Task: estimate the LAK on r2SCAN geometries result for an O atom (neighbours Ga at 1.84 Å (which has 4 O), In at 2.09 Å (5 O), In at 2.13 Å (4 O); 2.38 Å from the defect) at an O vacancy (charge +1; the missing O was bonded to 2 In, 1 Ga and 1 Zn; nearest metals In at 1.8 Å, In at 2.1 Å, Ga at 2.1 Å, Zn at 2.7 Å and In at 3.1 Å) in amorphous InGaZnO4 (remark: a learned potential made the glass).
Answer: s-projected atomic spin population (PAW sphere) 0.008 electrons and p component of the local spin magnetization in the PAW sphere 0.080 electrons

Task: estimate the r2SCAN result for a Ga atom (neighbours O at 1.80, 1.80, 1.87 and 1.88 Å; nearest metal Ga at 2.86 Å; 2.11 Å from the defect) at an O vacancy (charge +1; the missing O was bonded to 3 Ga; nearest metals Ga at 1.8 Å, Ga at 2.1 Å, Ga at 3.0 Å, Ga at 3.2 Å and Ga at 3.3 Å) in amorphous Ga2O3 (remark: a learned potential made the glass; this form is never the stable one in HSE06).
Answer: s-projected atomic spin population (PAW sphere) 0.001 electrons, p component of the local spin magnetization in the PAW sphere 0.003 electrons and atomic d spin population ρd within the PAW radius 0.005 electrons